LDA gives Cs2Mg2Zn6As3P3 (C2) (remark: doubtful: it includes the strain energy of another functional's geometry) an energy of mixing ΔE<sub>mix</sub> (reference states: CsMgZn<sub>3</sub>As<sub>3</sub> and CsMgZn<sub>3</sub>P<sub>3</sub>, both in space group Pmm2) of 3.156 meV atom⁻¹.